Crystal	Symmetry	Case	Functional	Result
HfCuPd3Zn	R3m, #160	-	r2SCAN meta-GGA	DOS within ~0.2 eV of EF 0.489 states/eV per atom
TiTaMo2Ge2	P4mm, #99	-	PBEsol+SOC	DOS within ~0.2 eV of EF 0.750 states/eV per atom
Ti2Ni	I4/mmm, #139	(001) biaxial strain, ε∥ = +2.4%, ε⊥ = 0	rMS-RPBEl	DOS within ~0.2 eV of EF 0.778 states/eV per atom; mean carrier speed at the Fermi energy 3.475 10⁵ m/s; strain energy 14.04 meV per atom; mean in-plane stress (negative in compression) 6.998 GPa
Ti2NiSi2	P4/mbm, #127	-	WC	DOS within ~0.2 eV of EF 0.583 states/eV per atom